Computed values

We ran r2SCAN meta-GGA on Sn4S5 (No. 87) (under biaxial strain of +2.4% in the (110) plane) and found that its lowest Γ-point phonon frequency excluding acoustic modes (imaginary reported as negative) is -62.81 1/cm.